DFT results

one Sb atom on free-standing monolayer 1H-MoTe2 with two Te vacancies, one in each face and as close as they can be, where it lands by r2SCAN+rVV10 => QTAIM charge of Sb -0.09 e, Hirshfeld spin moment of Sb 0.14 Bohr magnetons, total spin magnetic moment 1 Bohr magnetons, distance of closest approach between Sb and Mo atoms 2.74 Å
one Sb atom on unsupported monolayer hexagonal BN containing a Stone-Wales defect, adsorbed state for incidence from below by r2SCAN+rVV10 (remark: the atom heals the defect) => QTAIM charge of Sb 0.01 e, Hirshfeld spin moment of Sb 0.86 Bohr magnetons, total spin magnetic moment 1 Bohr magnetons, distance of closest approach between Sb and N atoms 2.38 Å
interstitial Sb in p-OSG (SiCOH), CH3/Si = 2/3, in charge state 0, mean value across supercells by r2SCAN meta-GGA (remark: the glass is a bond-switching model) => Bader charge of Sb at the start of migration 0.46 e, net spin moment at the start of migration 1 Bohr magnetons, distance between Sb and the closest neighboring atom in the initial configuration for migration 2.02 Å, lattice strain energy of the amorphous network before the migration jump 4.41 eV
InN (P63mc), Sb on In's site at the I1 stacking fault on (0001), charge 0 by r2SCAN meta-GGA (remark: the charge may not stay on the guest) => QTAIM charge of Sb in the site adjacent to the fault plane 2.25 e, nearest-neighbour distance of Sb at the site closest to the fault plane 2.029 Å, Bader charge on Sb in the bulk-like region far from the fault 2.26 e, shortest interatomic distance to Sb at a site far from the fault 2.028 Å, defect relaxation volume away from the fault, in the bulk-like region 5.0 Å3